{"compound": "reaction SiBr* + H* → HBr* + Si* on Si-terminated C49-TiSi2(021) (axes a < c < b)", "method": "optB88-vdW//rev-vdW-DF2", "remark": "the same calculation in rev-vdW-DF2 missed its lab check", "activation barrier with respect to the separately adsorbed reactants [eV]": 1.52}
{"compound": "the reaction NH3* + Cl* → NH2* + HCl* on Ni/Si-terminated NiSi(010) (axes b < a < c)", "method": "r2SCAN+rVV10//rev-vdW-DF2", "remark": "the same calculation in rev-vdW-DF2 missed its lab check; a lower minimum lies just before the saddle", "activation barrier with respect to the separately adsorbed reactants [eV]": 1.54}